{"compound": "tetragonal KBaAg₂Po₄", "space_group": "I4mm", "method": "r2SCAN meta-GGA", "formation energy of the most stable exchange antisite pair [eV]": -0.08}
{"compound": "trigonal CsMo₃Cl₇", "space_group": "P-31c", "system": "(10-11) surface plane", "method": "r²SCAN+rVV10", "surface energy [J/m²]": 0.2}
{"compound": "tetragonal Sr₂₀LuAu₇O₃₂", "space_group": "I-42m", "method": "r²SCANh", "magnetic moment per atom [μB per atom]": 0.0}
{"compound": "rhombohedral MgTiF₆", "space_group": "R-3", "method": "r2SCAN meta-GGA", "magnetic moment per atom [μB per atom]": 0.0}